Simulation summary

rhombohedral Ga6AlN3P4 (R3m, No. 160), neutral N_P (site 2 of 4), vs. pure elements, 56 atoms/cell by SCAN+rVV10 (remark: doubtful: it includes the strain energy of another functional's geometry) → ΔEf -0.07 eV
trigonal FeCo3Pd2(11-20) slab (P3m1, No. 156), 7.8 Å thin film by DFT-HSE06 → net magnetization 1.63 μB/atom
rhombohedral PdSnSe2(11-20) slab (R-3m, No. 166), 3.9 Å thin film by DFT-PBEsol → near-Fermi-level density of states (DOS, window half-width ≈ 0.2 eV) 0.491 states/eV per atom
tetragonal Ca5Mg4Y(101) slab (P4/mmm, No. 123), 15.2 Å thin film by DFT-HSE06 → work function 3.06 eV
cubic MgNbRuAl (F-43m, No. 216) by HISS → average electron effective mass 0.35 m₀
Y5ScCu4 (P4/mmm) by DFT-r2SCAN → ΔHf -0.17 eV per atom
rhombohedral CaNbO3 (R3c, No. 161) by MACE-MPA-0 (machine-learned potential) → volume per atom 12.8 Å^3/atom
trigonal SrRu2O6 (P-31m, No. 162), Pt_Ru, site fraction 1/6 by TPSS → calculated energy of the lowest unoccupied state relative to the highest occupied state 0.000 eV
triclinic Fr3CsH4O4 (P1, No. 1) by PET-MAD-S 1.6 (machine-learned potential) → incompressibility 21 GPa
cubic YCu6O8Cl (Fm-3m, No. 225), neutral Y_i, 32 atoms per supercell by DFT-r2SCAN → maximum change in position of a host atom 1.859 Å
MnAu2Zn, (110) film, about 9 Å thick, with Pt for the outermost Au by DFT-HSE06 → net magnetization 1.16 μB/atom
ZnGa2SnN4 (Pmm2) by DFT-PBEsol → volume per atom 12.4 Å^3/atom